Within Boltzmann equation in PET-MAD (on a structure that the potential relaxed and DFT didn't), Li2NiF6 [P-31m] (temperature: 300) is found to have a cutoff MFP giving half of the total lattice thermal conductivity at 300 K by the BTE with a machine-learned force field of 7.4 nm.

the sodium thallium yttrium oxide Na₂TlYO₄ [P2/m, monoclinic] (temperature: 300) was studied in Boltzmann equation in PET-MAD (on a structure that the potential relaxed and DFT didn't), where its cutoff MFP giving half of the total lattice thermal conductivity at 300 K by the BTE with a machine-learned force field equals 14.5 nm.